First-principles data

substitutional Ru on Sc sites at the Σ5 (310)[001] STGB in L1₂ Al$_3$Sc, areal solute density 0.95 atoms/nm² by RPBE (remark: not checked against measurements) → segregation energy relative to the equivalent site in bulk Al$_3$Sc (negative if bound), most stable site -0.95 eV